DFT results

NaGaIn₂I₆ (R3̄, No. 148) / DFT-r2SCAN (remark: doubtful) / static dielectric constant 17.2
Cs₂BiOF₅ (I4mm, No. 107) / r2SCAN+D3(BJ)-ATM / static dielectric constant 5.6
BeCdO₂ (I4̄2d, No. 122) / PBEsol+D3(BJ)-ATM / static dielectric constant 11.8
Cs₂ThSnS₄ (P2/m, No. 10) / DFT-PBEsol / static dielectric constant 24.8
Cs₂SnCl₅I (I4mm, No. 107) / r2SCAN+D3(BJ) / static dielectric constant 6.3
BaSrHfPtO₆ (Cm, No. 8) / DFT-PBEsol / static dielectric constant 22.9
Zn₂SnGe₂O₈ (C2/m, No. 12) / DFT-r2SCAN / static dielectric constant 11.5
RbTlTe (R3m) / DFT-PBEsol / static dielectric constant 9.9
CsAcSe2 (P63/mmc), -0.8% biaxial strain in the (11-20) plane / DFT-r2SCAN / static dielectric constant 10.6
AlF₃ (aluminum fluoride) (Pm3̄m, No. 221) / DFT-PBEsol / static dielectric constant 4.9; vs experimental value: AlF3 (R-3c): static permittivity 6
Mo₃WO₁₂ (P1, No. 1), -1.5% biaxial strain in the (001) plane / DFT-PBEsol / static dielectric constant 29.9
Sc4Se3STe2 (C2), -1% biaxial strain in the (010) plane / DFT-r2SCAN / static dielectric constant 20.1